- α-Al2O3 (R-3c), S on O's site, charge 0: r²SCAN Bader charge of Al (mean over 2 atoms 2.1 Å from the defect's centre) 2.48 e, Bader charge of Al (mean over 2 atoms 2.2 Å from the defect's centre) 2.49 e, Bader charge of O (mean over 6 atoms 2.7 Å from the defect's centre) -1.67 e, Bader charge of O (mean over 3 atoms 2.8 Å from the defect's centre) -1.68 e, Bader charge of O (mean over 2 atoms 2.9 Å from the defect's centre) -1.67 e, Bader charge of O (mean over 2 atoms 3.8 Å from the defect's centre) -1.68 e
- wurtzite AlN (P63mc), Al on N's site, charge +2: r²SCAN (remark: leaves out electrons in basins with no nucleus) Bader charge of Al (one atom 0.5 Å from the defect's centre) 0.38 e, Bader charge of Al (one atom 2.2 Å from the defect's centre) 2.24 e, Bader charge of Al (one atom 2.3 Å from the defect's centre, the lower in value of 2 sorts there) 2.20 e, Bader charge of Al (one atom 2.3 Å from the defect's centre, the higher in value of 2 sorts there) 2.26 e, Bader charge of N (one atom 2.5 Å from the defect's centre, the lower in value of 2 sorts there) -2.48 e, Bader charge of N (one atom 2.5 Å from the defect's centre, the higher in value of 2 sorts there) -2.41 e
- NiAl(110) (clean surface), surface Al atom (bonded to 6 Ni and 3 Al, and to N of the adsorbate; 0.2 Å above the adsorbate-free surface's top heavy atom) beside intact adsorbed SiH3(NEt2), coverage 1.08 per nm²: r2SCAN on r2SCAN+rVV10 geometries Bader charge of Al (ground state) 1.78 e, Bader charge of Al (with the core hole, counting its charge) 0.36 e